Computed values

When the first transition state in the aqueous cleavage of the Sn-O bond of Sn(CH3)2(OH)-OSn(OH)2CH3 (a cluster model of a tin-oxo resist) by HF2⁻ (3 further explicit waters, etchant at 1 mol/L, a path on which the metal first binds the new group; at this point: Sn-F forms and H transfer) is calculated with ωB97M-V/SMD//B3LYP-D4, the Sn-O Wiberg bond order (bond to the leaving group) is 0.62, the intrinsic atomic orbital charge on the central Sn is 1.71 e, the intrinsic atomic orbital charge on the leaving O is -1.01 e and the Sn-F Wiberg bond order (forming bond) is 0.07.